Computed values

formula  case  theory  result
saddle point for acidic hydrolysis of the Zr-O bond in Zr(OH)₃-OZr(OH)₃, a cluster model of ZrO₂, by H₃O⁺ in water  6 further explicit waters, etchant at 1 mol/L, hydrolysis; at this point: Zr-O forms and Zr-O breaks  B3LYP-D4/C-PCM  length of the Zr–O bond to the leaving group 2.974 angstrom; imag. freq. (abs. value) 75 cm-1; length of the forming Zr–O bond 2.364 angstrom; bond angle between the attacking and departing groups 56 degrees
fifth transition state in the aqueous cleavage of the Zr-O bond of Zr(OH)3-OZr(OH)3 (a cluster model of ZrO2) by two HF  3 further explicit waters, etchant at 1 mol/L, its parts already together, a path on which the metal first binds the new group; at this point: Zr-O breaks  B3LYP-D4/C-PCM  length of the Zr–O bond to the leaving group 3.061 angstrom; imag. freq. (abs. value) 116 cm-1